DFT results

Crystal & Case & Functional & Remark & Excess energy over the most stable geometry identified for the same slab [meV per cation] \\
\hline
unsupported (110) nanosheet comprising 6 cationic layers of t-Hf0.5Zr0.5O2 (P42/nmc) & indexed on a 3.6 × 3.6 × 5.2 Å cell, Hf and Zr in alternate planes, with 1 H2O taken up on each face per 26 Å² cell & r²SCAN+rVV10 & not checked against measurements; it may have no barrier to the lower form; only metastable & 171 \\